Computed values

## titanium mononitride(112) slab [Fm$\bar{3}$m], unreconstructed, vicinal to Ti-ended (111), second lowest-energy edge termination in PBEsol at midway chemical potentials, whose least coordinated atom is Ti with 3 neighbours, with 0.33 more N atoms per period than the crystal and its terraces would have
LDA on rescaled PBEsol geometries results
remark: not checked against measurements
work function: 4.1 eV
experiment: TiN (Fm-3m): work function = 3.9 eV (device electrode)